compound & space group & method & Debye temperature from elastic wave velocities [K] \\
\hline
SrAu$_3$Si$_2$ & C2/m & PBEsol & 211.7 \\
RhPt$_8$Al$_2$ & C2/m & PBEsol & 294.1 \\
InAl2P2Sb & P3m1 & PBEsol & 293.4 \\
Ti2WRh & P4/mmm & PBEsol & 367.9 \\
Cu$_2$SiSe$_3$ & Cmc2$_1$ & PET-OMAD-S (machine-learned potential) & 285.8 \\
AgBS$_2$ & P2$_1$ & PBEsol & 279.0 \\
Sc4GeO8 & C2/m & PBEsol & 538.6 \\
BaSr$_2$SnO & P4/mmm & r²SCAN & 277.8 \\